1. thorium cobalt boride ThCo2B2 [I4/mmm]: r²SCAN ρ(300 K) for 8 nm × 8 nm wire from r2SCAN 14.1 μΩ·cm
2. intermetallic LiPd2Cu [R-3m]: r²SCAN ρ(300 K) for 8 nm × 8 nm wire from r2SCAN 8.2 μΩ·cm
3. intermetallic PdBe4Zn [F-43m]: r²SCAN ρ(300 K) for 8 nm × 8 nm wire from r2SCAN 36.6 μΩ·cm
4. CrB-type scandium monosilicide: r²SCAN ρ(300 K) for 8 nm × 8 nm wire from r2SCAN 13.7 μΩ·cm
5. Sc2CI [P6_3/mmc]: r²SCAN ρ(300 K) for 8 nm × 8 nm wire from r2SCAN 67.0 μΩ·cm
6. barium arsenide Ba2As [R-3m]: r²SCAN ρ(300 K) for 8 nm × 8 nm wire from r2SCAN 54.1 μΩ·cm
7. Li3Pd4Pb [P4/mmm]: r²SCAN ρ(300 K) for 8 nm × 8 nm wire from r2SCAN 13.1 μΩ·cm
8. antiperovskite InLa3N: r²SCAN ρ(300 K) for 8 nm × 8 nm wire from r2SCAN 58.1 μΩ·cm